First-principles data

r2SCAN+D3(BJ) gives Sn4S7Se (Cm) a cell volume per atom of 23.5 A^3/atom.
r2SCAN+SOC gives B5N2SbPAs (#8) a calculated bandgap energy of 0.00 eV.
DFT (PBEsol) gives Bi2CuRuO6 (#146) (at p = 6 GPa) (remark: not the ground state; without LO-TO splitting) a highest-frequency Γ mode without LO–TO splitting of 611 cm⁻¹.
HSE06 hybrid DFT gives SnCo2Sc (#225) (remark: doubtful) a frequency of the lowest Γ-point optical mode (negative values denote imaginary frequencies) of 154.5 cm⁻¹.
r2SCAN+D3(BJ) gives ZrS2 (R-3m) (+3% biaxial strain in the (0001) plane) a calculated direct gap Eg,dir of 1.643 eV.
PET-OMat-S (machine-learned potential) predicts that TiSi2-type TiGe2 (+2% biaxial (100) strain at constant perpendicular cell length) has a frequency of the lowest Γ-point optical mode (negative values denote imaginary frequencies) of 91.48 cm⁻¹.
DFT-LDA predicts that CoTe (P63/mmc) has a ΔEf of -0.18 eV per atom. When it is measured, the formation enthalpy is -37.6 kJ/mol, or -0.195 eV/atom (NiAs type, 298 K).
PBEsol+DMFT gives RhLaAsO (#129) a long-time d-shell moment in the paramagnet (maximum over sites) of 0.133 μ_B, a largest equal-time local magnetic moment of any d shell of 1.206 μ_B and a quasi-particle mass in units of the bare band mass of 1.138.
r2SCAN meta-GGA predicts that GeTi3O8 (P2/m) has a modulus of rigidity (Hill average) of 126.1 GPa, a Hill-averaged Young's modulus of 321.3 GPa, an isotropic Poisson ratio (VRH) of 0.274, a vL (polycrystal) of 9.309 km s⁻¹ and a transverse acoustic velocity vT in polycrystalline form of 5.193 km s⁻¹.
DFT (PBEsol) gives TaNb2VC4 (#25) a θD^el of 721.9 K.
v2-sregTM gives Bi2S2Se (#160) a calculated bandgap energy of 0.73 eV.
WC gives half-Heusler IrTiSb a ΔEf of -0.79 eV per atom.
r2SCAN meta-GGA predicts that ordered CdS0.25Se0.75 (#31) (at p = 6 GPa) (remark: without LO-TO splitting) has a highest-frequency Γ mode without LO–TO splitting of 306 cm⁻¹.
HISS predicts that ZnPd2Ni (#225) has a total magnetic moment per atom of 0.25 Bohr magnetons per atom.
HSE06 hybrid DFT predicts that MgMn2Hg2Te5 (Imm2) (remark: not the ground state) has a frequency of the lowest Γ-point optical mode (negative values denote imaginary frequencies) of 22.64 cm⁻¹.
r2SCAN meta-GGA gives Y2Cs2S3Te (#156) (ε_biax = -3% in the (0001) plane) a strain energy of 15.80 meV per atom and a ⟨σ∥⟩ (tension positive) of -2.799 GPa.
MS1 predicts that BeCd3Te3S (Cm) has a directionally averaged hole effective mass (harmonic mean) of 0.261 m_0.
vdW-DF-cx predicts that SnAlTa (#74) has a calculated bandgap energy of 0.00 eV.
DFT (PBEsol) predicts that CaBaOS (#186) has a frequency of the lowest Γ-point optical mode (negative values denote imaginary frequencies) of 49.34 cm⁻¹, a relative permittivity εr (electronic contribution, averaged over directions) of 4.056, a n∞ (orientational average) of 2.014 and a ne − no of -0.011.
HSE06 hybrid DFT gives HfTiAg (P4/nmm) a frequency of the lowest Γ-point optical mode (negative values denote imaginary frequencies) of 73.55 cm⁻¹.
DFT (PBEsol) gives CuO (#131) (uniaxial ε_[001] = +2.4%, ε⊥ = 0) a bulk resistivity at room temperature of 31.8 μΩ·cm.
r2SCAN meta-GGA gives ZnMgLi2N2 (#160) a CBM effective mass of 0.22 m_0.
r2SCAN+SOC gives BeSiSb2 (I-42d) a CBM effective mass of 0.31 m_0.
DFT (PBEsol) predicts that Al4Pd5Sc (#123) has a bulk resistivity at room temperature of 13.7 μΩ·cm.